Calculated properties

Compound, Space group, Method, Result
Na5EuNbP4, Cc, r2SCAN, formation energy from the elements -0.8 eV per atom
Zr₃PN₆, Cmc2₁, r2SCAN, Zr 4d electron count per atom (filled states) 2.0; DOS-weighted average of E − EF over occupied Zr 4d states -3.25 eV; P 3p electron count per atom (filled states) 1.1; DOS-weighted average of E − EF over occupied P 3p states -5.20 eV; N 2p electron count per atom (filled states) 4.2; DOS-weighted average of E − EF over occupied N 2p states -2.74 eV
SrZnAl₃, I4mm, r2SCAN, volume 21 Å³/atom
SmRh₂B₂C, I4/mmm, r2SCAN, bare intraband plasma frequency ħω_p 4.68 eV; minimum unscreened ħω_p over polarizations 4.36 eV; lowest plasmon energy ħω_pl 14.61 eV; solar absorptance αs (opaque) 46 %; visible light transmittance of a 10 nm film 25 %; hyperbolic spectral bandwidth Δ(ħω) 0.00 eV